Simulation summary

| crystal | symmetry | functional | remark | formation energy [eV per atom] | lab value |
|---|---|---|---|---|---|
| Zr3Hf2TiGe2Si | #38 | r²SCAN | - | -0.81 | - |
| MgZnSn2O6 | #146 | LDA | doubtful: it includes the strain energy of another functional's geometry | -2.18 | - |
| Sc2C | #164 | r2SCAN+D3(BJ) | - | -0.60 | - |
| L12 ZrPt3 | #221 | HSE06 | - | -1.22 | ZrPt3 (P63/mmc): formation enthalpy = -552 kJ/mol (298 K) |
| ordered Sr0.25Ba0.75S | #65 | LDA | doubtful: it includes the strain energy of another functional's geometry | -2.21 | - |
| Sc2YAlN4 | P4mm | LDA | - | -1.89 | - |
| CsSbS2 | #166 | HSE06 | - | -0.63 | - |
| V2HfWS8 | Pmm2 | PBEsol | doubtful: it includes the strain energy of another functional's geometry | -1.05 | - |
| Hf3ZrV4Sn4 | #38 | AM05 | doubtful: it includes the strain energy of another functional's geometry | -0.24 | - |
| ordered In0.6Al0.4Sb | #160 | PBEsol | - | -0.08 | - |
| Cd4ZnHgSe6 | #8 | r²SCAN | - | -0.68 | - |
| Zr3ScFe2Pd2 | #107 | PET-OMat-S (machine-learned potential) | doubtful: it relaxed to a cell whose proportions differ from the given one's by over 8% | -0.45 | - |
| BaScPd2Ga2 | #164 | PET-MAD-S 1.6 (machine-learned potential) | - | -0.82 | - |
| Rb4MgP2 | #166 | r²SCAN | - | -0.44 | - |
| CaIn2SnO6 | #146 | MS-PBEl | doubtful: it includes the strain energy of another functional's geometry | -1.84 | - |
| ordered MnAs1.5P2.5 | #1 | SevenNet-l3i5 (machine-learned potential) | - | -0.27 | - |